DFT results

The reaction O-H* + CoCp2 → O-Co(C5H5)* + CpH (CoCp2 = bis(cyclopentadienyl)cobalt) at a full inhibitor layer of (dimethylamino)trimethylsilane (bound by SiMe3(NMe2) + H* → SiC3H9* + C2H7N; 2.8 per nm²), less one molecule per cell, on amorphous SiO2 with 4.1×10¹⁴ OH/cm² (1.45 nm² cell, gas at 10 Pa) was studied in transition-state theory on r2SCAN+rVV10 (remark: not checked against measurements; one patch of a glass that a learned potential made; the slab has a lower form; with estimated vibrations), where its log10 of the rate coefficient for desorption of the gaseous product in s⁻¹ at 250 °C equals 9.9 and its log10 of the reactive sticking coefficient at 250 °C equals -13.2. Within transition-state theory on HSE06-D3(BJ)//r2SCAN+rVV10, the reaction Si-H* + SiHCl3 → Si-Cl* + SiH2Cl2 on H-passivated Si(110) with a single H bonded to every outermost Si atom (1.25 nm² cell, gas at 10 Pa) (remark: not checked against measurements) is found to have a log10 of the rate coefficient for desorption of the gaseous product in s⁻¹ at 250 °C of 12.8. The reaction Ge-H* + SiH3Cl → Ge-Cl* + SiH4 on dimerized Ge(100)-(2×1) surface saturated with one H atom per dimer atom (1.28 nm² cell, gas at 10 Pa) was studied in transition-state theory on optB88-vdW//r2SCAN+rVV10 (remark: not checked against measurements), where its log10 of the rate coefficient for desorption of the gaseous product in s⁻¹ at 250 °C equals 12.9. The reaction Ge-H* + Ge2H6 → Ge-GeH2(GeH3)* + H2 on H/Si0.5Ge0.5(100)-(2×1) (two H per dimer, one on each atom) (1.22 nm² cell, gas at 10 Pa) was studied in transition-state theory on optB88-vdW//r2SCAN+rVV10 (remark: not checked against measurements; one random arrangement of the alloy), where its log10 of the rate coefficient for desorption of the gaseous product in s⁻¹ at 250 °C equals 12.4. The reaction C3H9OSi* + H2 → C3H10OSi + H* at a full inhibitor layer of hexamethyldisilazane (bound by SiMe3(NHSiMe3) + H* → SiC3H9* + SiC3H11N; 2.7 per nm²) on amorphous Al2O3 with 7.2×10¹⁴ OH/cm² (1.11 nm² cell, gas at 10 Pa) was studied in transition-state theory on r2SCAN+rVV10 (remark: this method missed its lab check on layers' densities and losses; one patch of a glass that a learned potential made; the slab has a lower form), where its log10 of the rate coefficient for desorption of the gaseous product in s⁻¹ at 250 °C equals 7.3 and its log10 of the reactive sticking coefficient at 250 °C equals -19.4. The reaction O-H* + MoO2Cl2 → O-MoO2Cl* + HCl at a full inhibitor layer of ethanol (bound by EtOH + OH* → C2H5O* + H2O; 3.4 per nm²), less one molecule per cell, on a-WO3 surface (4.1 OH nm⁻²) representing the native oxide of tungsten (1.46 nm² cell, gas at 10 Pa) was studied in transition-state theory on HSE06-D3(BJ)//r2SCAN+rVV10 (remark: not checked against measurements; one patch of a glass that a learned potential made; with estimated vibrations), where its log10 of the rate coefficient for desorption of the gaseous product in s⁻¹ at 400 °C equals 12.9. The reaction C5HF6O2* + H2O → Hhfac + OH* at a full inhibitor layer of hexafluoroacetylacetone (enol) (bound by Hhfac → C5HO2F6* + ½ H2; 2.0 per nm²) on bare tungsten(110) (1.48 nm² cell, gas at 10 Pa) was studied in transition-state theory on r2SCAN+rVV10 (remark: this method missed its lab check on layers' densities and losses), where its log10 of the rate coefficient for desorption of the gaseous product in s⁻¹ at 250 °C equals -15.1 and its log10 of the reactive sticking coefficient at 250 °C equals -26.2. Within transition-state theory on rev-vdW-DF2//r2SCAN+rVV10, the reaction N-H* + SiH3(nBu) → N-SiH2(nBu)* + H2 (SiH3(nBu) = butylsilane) on amorphous Si3N4 with 4.3×10¹⁴ cm⁻² NH2 and 4.3×10¹⁴ cm⁻² NH (1.16 nm² cell, gas at 10 Pa) (remark: not checked against measurements; its edge-sharing tetrahedra may be unusually reactive; one patch of a glass that a learned potential made; the slab has a lower form) is found to have a log10 of the rate coefficient for desorption of the gaseous product in s⁻¹ at 250 °C of 13.0. Within transition-state theory on r2SCAN+rVV10, the reaction C6H6N* + NH3 → aniline + NH2* at a full inhibitor layer of aniline (bound by aniline → C6H6N* + ½ H2; 1.9 per nm²) on bare Ru(0001) (1.57 nm² cell, gas at 10 Pa) (remark: this method missed its lab check on layers' densities and losses) is found to have a log10 of the rate coefficient for desorption of the gaseous product in s⁻¹ at 250 °C of -7.7 and a log10 of the reactive sticking coefficient at 250 °C of -18.6. Within transition-state theory on r2SCAN+rVV10, the reaction C6H11O* + H* → C6H12O at a full inhibitor layer of 3-hexyne (bound by hexyne + H* → C6H11*; 2.8 per nm²) on Cu2O(100) with 5.6 bridging OH per nm² (a model of copper's native oxide) (1.43 nm² cell) (remark: this method missed its lab check on layers' densities and losses) is found to have a log10 of the rate coefficient for desorption of the gaseous product in s⁻¹ at 250 °C of 5.5. The reaction [C2H5O]* + Mo(NtBu)2(NMe2)2 → NMe2* + [C2H5O]Mo(NtBu)2(NMe2) (Mo(NtBu)2(NMe2)2 = bis(tert-butylimido)bis(dimethylamido)molybdenum) at a full inhibitor layer of ethanol (bound by EtOH → C2H5O* + ½ H2; 5.9 per nm²) on bare molybdenum(110) (1.54 nm² cell, gas at 10 Pa) was studied in transition-state theory on optB88-vdW//r2SCAN+rVV10 (remark: not checked against measurements; the separated products may be too high; with estimated vibrations), where its log10 of the rate coefficient for desorption of the gaseous product in s⁻¹ at 250 °C equals 10.9. The reaction C6H6N* + NH3 → aniline + NH2* at a full inhibitor layer of aniline (bound by aniline → C6H6N* + ½ H2; 5.4 per nm²) on bare Cu(111) (1.48 nm² cell, gas at 10 Pa) was studied in transition-state theory on r2SCAN+rVV10 (remark: this method missed its lab check on layers' densities and losses; the reference surface relaxed to a lower form), where its log10 of the rate coefficient for desorption of the gaseous product in s⁻¹ at 250 °C equals 12.0 and its log10 of the reactive sticking coefficient at 250 °C equals -9.2. The reaction C4H9S* + H2 → BuSH + H* at a full inhibitor layer of butanethiol (bound by BuSH + OH* → C4H9S* + H2O; 2.7 per nm²) on amorphous TiO2 with 4.1 OH per nm² (1.46 nm² cell, gas at 10 Pa) was studied in transition-state theory on r2SCAN+rVV10 (remark: this method missed its lab check on layers' densities and losses; one patch of a glass that a learned potential made), where its log10 of the rate coefficient for desorption of the gaseous product in s⁻¹ at 250 °C equals 8.8 and its log10 of the reactive sticking coefficient at 250 °C equals -14.3. Within transition-state theory on r2SCAN+rVV10, the reaction C6H6N* + H2O → aniline + OH* at a full inhibitor layer of aniline (bound by aniline → C6H6N* + ½ H2; 4.5 per nm²) on clean TiN(100) (1.78 nm² cell, gas at 10 Pa) (remark: this method missed its lab check on layers' densities and losses) is found to have a log10 of the rate coefficient for desorption of the gaseous product in s⁻¹ at 250 °C of 3.0 and a log10 of the reactive sticking coefficient at 250 °C of -0.8. Within transition-state theory on rev-vdW-DF2//r2SCAN+rVV10, the reaction Si-H* + BuSH → Si-SBu* + H2 (BuSH = butanethiol) on 4H-SiC(0001), with one H on each top Si atom (0.98 nm² cell, gas at 10 Pa) (remark: not checked against measurements; on the hexagonally stacked one of this polytype's two terraces) is found to have a log10 of the rate coefficient for desorption of the gaseous product in s⁻¹ at 250 °C of 11.8. The reaction C3H7Cl2OSi* + H* → C3H8Cl2OSi at a full inhibitor layer of trichloro(propyl)silane (bound by Si(nPr)Cl3 + H* → SiC3H7Cl2* + HCl; 2.5 per nm²) on amorphous HfO2 with 6.7×10¹⁴ OH/cm² (1.19 nm² cell) was studied in transition-state theory on r2SCAN+rVV10 (remark: this method missed its lab check on layers' densities and losses; one patch of a glass that a learned potential made), where its log10 of the rate coefficient for desorption of the gaseous product in s⁻¹ at 250 °C equals 5.0.